{"compound": "amorphous SiO2 with 4.1 OH per nm²", "system": "C atom (in a molecule with no bond to the surface; bonded to O and Ru; C-O 1.14 Å, C-Ru 1.93 Å; one of 2 alike) of intact adsorbed tricarbonyl(1,3-cyclohexadiene)ruthenium, coverage 0.69 per nm²", "method": "HSE06 ΔSCF on r2SCAN+rVV10 geometries", "remark": "its lab check passed, but had no case like this; one small patch, and a learned potential made the glass; the surface is metastable, as it has a lower form", "C 1s core-electron binding energy (CEBE) from the adsorbate-free substrate's vacuum level on a scale anchored to one measured line [eV]": 293.17}
{"compound": "bare RuAl(110)", "system": "C atom (in CF; bonded to F, and to 2 Ru of the surface) of reacted CF2 (split into CF (on Ru) and F (on Al)), coverage 1.00 per nm²", "method": "PBEsol ΔSCF on r2SCAN+rVV10 geometries", "remark": "its lab check passed, but had no case like this; other products may be lower", "BE(C 1s) relative to the Fermi edge with single-line experimental calibration [eV]": 285.66}